HSE06 hybrid DFT gives Rb3AuPb4 in Pmmn, No. 59 a calculated lowest direct bandgap of 0.88 eV and a calculated band gap including spin-orbit coupling of 0.72 eV. HSE06 hybrid DFT gives SrAlSiN3 in P21, No. 4 a calculated lowest direct bandgap of 4.75 eV and a calculated band gap including spin-orbit coupling of 4.61 eV. r2SCAN meta-GGA predicts that the V_Lu^{0} defect in Lu4Hf3O12 in P-1, No. 2 (Lu-rich) has a formation energy E_f of 13.17 eV. r2SCAN meta-GGA predicts that LuThNi10 in Pmmm, No. 47 (remark: 39% if the elements aren't told apart) has a percentage of total facet area from the dominant form in the equilibrium morphology of 27 %. B3LYP predicts that HgZn15O16 in Cm, No. 8 has a calculated bandgap energy of 2.38 eV. r2SCAN meta-GGA predicts that Rh2TaGa in Fm-3m has a crystallographic density D_x of 12.73 g/cm^3, a formation energy ΔE_cp relative to the most competing phases of 125 meV/atom, a cohesion energy of 6.01 eV atom⁻¹ and a N(E_F) of 0.93 per eV per atom. r2SCAN meta-GGA gives SrRhTeO6 in P312 (remark: without LO-TO splitting) a highest-frequency Γ mode without LO–TO splitting of 672 cm-1. Boltzmann equation in PET-MAD, on a structure that the potential relaxed and DFT didn't gives PdSnS in P213, No. 198 (temperature: 300) an average lattice thermal conductivity at room temperature from the Boltzmann transport equation with a machine-learned potential of 12.61 W/(m K), a maximum directional lattice thermal conductivity κ_lat at room temperature (BTE with MLIP force constants) of 12.61 W/(m K), a lowest directional lattice thermal conductivity at room temperature from the Boltzmann transport equation with a machine-learning interatomic potential of 12.61 W/(m K), an anisotropy factor κ_lat(max)/κ_lat(min) at room temperature from the BTE with MLIP force constants of 1.00, a MLIP-BTE average κ_lat at room temperature with no isotope scattering of 13.05 W/(m K) and an average phonon linewidth as a percentage of frequency at room temperature from a BTE calculation with a machine learning potential (MLP) of 0.69 %.